First-principles data

GAM gives FeS2I (C2/m, No. 12) (+1.5% (001) biaxial strain) a D(E) averaged from about 0.4 eV below to about 0.4 eV above EF of 0.932 states/eV per atom and a highest spin moment of any atom of 1.382 μ_B. rSCAN gives BaCa2Ag3O6 (C2/m, No. 12) a D(E) averaged from about 0.4 eV below to about 0.4 eV above EF of 0.155 states/eV per atom. LDA predicts that CdCoF5 (Immm, No. 71) (ferromagnetic configuration) has a D(E) averaged from about 0.4 eV below to about 0.4 eV above EF of 0.577 states/eV per atom, a DOS spin polarization near EF of -77.50 % and a highest spin moment of any atom of 2.899 μ_B. LDA predicts that niobium ditelluride (NbTe2) (P6_3/mmc, No. 194) (-1% (0001) biaxial strain) has a D(E) averaged from about 0.4 eV below to about 0.4 eV above EF of 0.668 states/eV per atom. PBEsol gives Mn2Fe2PdNi3 (C2/m, No. 12) a D(E) averaged from about 0.4 eV below to about 0.4 eV above EF of 0.972 states/eV per atom and a highest spin moment of any atom of 3.053 μ_B. MS-B86bl gives CePd2Zn3 (P6/mmm, No. 191) a D(E) averaged from about 0.4 eV below to about 0.4 eV above EF of 1.193 states/eV per atom, a DOS spin polarization near EF of 51.54 % and a highest spin moment of any atom of 0.785 μ_B. r²SCAN predicts that MoIr (Pnma, No. 62) has a D(E) averaged from about 0.4 eV below to about 0.4 eV above EF of 0.755 states/eV per atom and a relative total energy (Pmma phase taken as zero) of 41.24 meV per atom. r²SCAN gives CoAuPd4Sn6 (P-3m1, No. 164) a D(E) averaged from about 0.4 eV below to about 0.4 eV above EF of 0.458 states/eV per atom. HSE12s gives Mo2Co3Si (P63/mmc) a D(E) averaged from about 0.4 eV below to about 0.4 eV above EF of 0.497 states/eV per atom. HSE06 gives ZrPdSb (Pnma) a D(E) averaged from about 0.4 eV below to about 0.4 eV above EF of 0.363 states/eV per atom. GAM gives Ir2ZnAl (P4_2/mmc, No. 131) (remark: doubtful) a D(E) averaged from about 0.4 eV below to about 0.4 eV above EF of 0.308 states/eV per atom. PBEsol predicts that Fe3As2O8 (P-1, No. 2) (-1% (001) biaxial strain) has a D(E) averaged from about 0.4 eV below to about 0.4 eV above EF of 0.520 states/eV per atom, a DOS spin polarization near EF of -97.89 %, a highest spin moment of any atom of 3.421 μ_B, an E_strain of 1.321 meV per atom and a mean in-plane normal stress in the tension-positive convention of -1.688 GPa. HSE06 predicts that MoAu5 (P2/m, No. 10) (+1.6% equibiaxial strain in (001), other strain components zero) has a D(E) averaged from about 0.4 eV below to about 0.4 eV above EF of 0.320 states/eV per atom and a highest spin moment of any atom of 2.818 μ_B. LDA predicts that AgBi2F8 (C2/m, No. 12) (P = 20 GPa) (remark: doubtful: the average over energy may be far from the value at the Fermi level itself, and can even change the other way) has a D(E) averaged from about 0.4 eV below to about 0.4 eV above EF of 0.314 states/eV per atom. rev-vdW-DF2 predicts that ZrNbPd12Sb2 (I4/mmm) has a D(E) averaged from about 0.4 eV below to about 0.4 eV above EF of 0.514 states/eV per atom. TM gives BaCr2GaO8 (P-3, No. 147) (spin polarization neglected) a D(E) averaged from about 0.4 eV below to about 0.4 eV above EF of 0.762 states/eV per atom.